Relaxed structures from a DFT study of these cases:
- rutile TiO2 with 1 Pb for Ti and 1 O vacancy in 8 formula units; lowest arrangement found, stress-free
- anatase TiO2 with 1 Pb for Ti and 1 O vacancy in 8 formula units; lowest arrangement found, stress-free
- α-PbO2-type TiO2 with 1 Pb for Ti and 1 O vacancy in 8 formula units; lowest arrangement found, stress-free
- brookite TiO2 with 1 Pb for Ti and 1 O vacancy in 8 formula units; lowest arrangement found, stress-free

They can include metastable forms, forms that only their symmetry keeps from distorting, and reference structures, such as a clean host or a free molecule. Many lattices were held, and may come from another functional. Learned potentials proposed many of the starting structures, and made any amorphous part.

A crystal, started in the brookite structure (15 O, 1 Pb and 7 Ti atoms), loosely relaxed in PBEsol with the lattice free:
23
Lattice="-0.0934 -0.007 5.1557 0.2586 5.5229 -0.0073 -9.4697 -0.4354 0.1673" pbc="T T T"
O -7.042 1.962 0.217
O -6.356 4.559 0.23
Ti -3.399 1.837 0.721
O -4.559 3.118 1.084
O -9.297 0.748 1.229
O -9.122 3.592 1.23
Ti -0.847 5.398 1.232
O -4.382 0.354 1.723
Ti -8.076 2.108 1.777
Ti -5.667 4.731 1.939
O -2.206 1.444 2.34
O -6.998 0.531 2.569
O -1.805 4.465 2.652
O -6.737 3.268 2.869
Ti -3.567 0.048 3.397
Ti -1.446 2.804 3.387
O -9.174 2.084 3.504
O -4.495 4.269 3.605
Pb -8.479 -0.214 4.211
O -4.49 1.506 4.273
Ti -5.846 2.921 4.527
O -2.369 0.149 5.04
O -2.135 2.804 5.027

A crystal, started in the brookite structure (15 O, 1 Pb and 7 Ti atoms), relaxed in PBEsol with the lattice free:
23
Lattice="0.0361 -0.0043 5.1366 0.1827 5.6319 -0.004 -9.3264 -0.3062 -0.0648" pbc="T T T"
O -7.032 2 0.104
O -6.637 4.784 0.133
Ti -3.699 1.767 0.705
Ti -0.819 5.47 0.818
O -9.147 0.85 0.927
O -4.652 3.373 0.851
O -4.698 0.556 1.539
O 0.123 3.899 1.455
Ti -8.085 2.286 1.792
Ti -5.812 4.782 1.826
O -2.48 1.815 2.055
O -2.074 4.911 2.221
O -7.104 0.342 2.694
O -6.662 3.248 2.696
Ti -3.514 0.282 3.168
O -8.951 1.827 3.404
O -4.562 4.573 3.437
Pb -1.571 3.192 3.67
O -4.45 1.828 4.02
Ti -8.041 0.429 4.325
O 0.103 5.13 4.32
Ti -5.764 3.152 4.412
O -2.498 0.453 4.823

A crystal, started in the brookite structure (15 O, 1 Pb and 7 Ti atoms), loosely relaxed in r2SCAN+rVV10 with the lattice free:
23
Lattice="0.03 -0.0039 5.1337 0.1791 5.6231 -0.0038 -9.3168 -0.3 -0.0539" pbc="T T T"
O -7.022 1.996 0.113
O -6.641 4.78 0.136
Ti -3.685 1.788 0.717
Ti -0.823 5.436 0.824
O -9.146 0.841 0.925
O -4.642 3.389 0.853
O 0.121 3.879 1.44
O -4.688 0.573 1.544
Ti -8.078 2.27 1.802
Ti -5.807 4.793 1.827
O -2.474 1.821 2.077
O -2.075 4.892 2.234
O -7.1 0.371 2.687
O -6.666 3.261 2.697
Ti -3.507 0.286 3.176
O -8.962 1.832 3.41
O -4.566 4.573 3.438
Pb -1.575 3.185 3.705
O -4.458 1.824 4.031
Ti -8.046 0.421 4.321
O 0.093 5.112 4.295
Ti -5.771 3.147 4.411
O -2.498 0.457 4.834

A crystal, started in the brookite structure (15 O, 1 Pb and 7 Ti atoms), loosely relaxed in LDA with the lattice free:
23
Lattice="0.0393 -0.0254 5.0633 0.2241 5.5337 -0.0274 -9.2911 -0.3703 -0.0687" pbc="T T T"
O -6.968 1.914 0.082
O -6.589 4.658 0.093
Ti -3.647 1.709 0.67
O -4.591 3.282 0.834
O -9.098 0.828 0.886
Ti -0.831 5.435 0.863
O -9.084 3.558 1.356
O -4.668 0.524 1.505
Ti -8.026 2.211 1.75
Ti -5.754 4.68 1.777
O -2.326 1.582 1.96
O -2.065 4.647 2.151
O -7.091 0.316 2.634
O -6.592 3.145 2.637
Ti -3.5 0.187 3.105
O -8.9 1.774 3.351
O -4.532 4.447 3.37
Pb -1.556 3.064 3.666
O -4.362 1.756 3.932
O 0.086 5.055 4.249
Ti -8.056 0.333 4.27
Ti -5.732 3.03 4.326
O -2.505 0.326 4.741
